{"formula": "Cu3ScAl2SiSe8", "sg": "P-4", "xc": "PET-OMat-S (machine-learned potential)", "ΔH_f [eV/atom]": -0.67}
{"formula": "rhombohedral ZrTeHI", "sg": "R3m, no. 160", "case": "free-standing 2D crystal, 1L", "xc": "DFT-LDA", "remark": "doubtful: it includes the strain energy of another functional's geometry", "ΔH_f [eV/atom]": -1.02}
{"formula": "trigonal Nb2Ta2CN3", "sg": "P-3m1, no. 164", "case": "(11-20) surface, film thickness 7.7 Å", "xc": "r²SCAN", "electron work function [eV]": 4.05}
{"formula": "cubic Pd-Cu-In compound PdCu4In", "sg": "F-43m, no. 216", "case": "substitutional Sn on the In site, on 1 of 4 sublattice sites", "xc": "r²SCAN", "length of lattice vector a [angstrom]": 6.875, "mean distance between the dopant and its 16 nearest neighbours [angstrom]": 2.890, "relative change in volume per atom [%]": 0.226}
{"formula": "EuMg2H6", "sg": "P4/mmm", "case": "neutral Eu-on-Mg antisite, 36-atom cell", "xc": "r²SCAN", "total spin moment m_s of the cell [μB]": 35, "max. atomic spin moment m_s [μB]": 6.759}
{"formula": "orthorhombic Mg-Y-Ru compound MgY6Ru5", "sg": "Immm, no. 71", "case": "(001) surface, film thickness 21.6 Å", "xc": "r²SCAN", "average distance from each atom to its closest neighbor [angstrom]": 2.903, "slab thickness between the outermost nuclei [angstrom]": 19.66, "shortest interatomic contact [angstrom]": 2.783}
{"formula": "perovskite RhBiO3", "xc": "MACE-MPA-0 (machine-learned potential)", "cell volume per atom [Å3/atom]": 12.7}
{"formula": "trigonal ZnO (zinc(II) oxide)", "sg": "P3m1, no. 156", "case": "substitutional Al on the Zn site (site 6 of 6), on 1 of 18 sublattice sites", "xc": "HSE", "remark": "doubtful: it includes the strain energy of another functional's geometry", "substitution energy [eV]": -2.46}
{"formula": "monoclinic indium gallium phosphide (InGa5P6)", "sg": "P2, no. 3", "case": "neutral Ga-site vacancy (site 3 of 3), relative to the pure elements, supercell of 24 atoms", "xc": "GGA-PBEsol", "ΔE_f [eV]": 4.02}
{"formula": "orthorhombic magnesium cadmium oxide (MgCdO2)", "sg": "Pmmn, no. 59", "case": "neutral Cd-on-Mg antisite defect, supercell of 32 atoms", "xc": "GW (G₀W₀@r²SCAN)", "computed widest band gap in the vicinity of the Fermi level [eV]": 1.835, "computed energy gap between occupied and unoccupied states [eV]": 1.835}
{"formula": "tetragonal Mg-In-Sn compound Mg9In2Sn", "sg": "P4/mmm, no. 123", "case": "neutral In-site vacancy, supercell of 24 atoms", "xc": "r²SCAN", "mean radial displacement of the defect's first coordination shell (positive outward) [angstrom]": 0.000, "maximum change in position of a host atom [angstrom]": 0.050}
{"formula": "Y5PtZn4", "sg": "P4/mmm", "case": "(101) surface, 13.8 Å film", "xc": "r²SCAN", "average distance from each atom to its closest neighbor [angstrom]": 2.921, "slab thickness between the outermost nuclei [angstrom]": 13.16, "shortest interatomic contact [angstrom]": 2.734}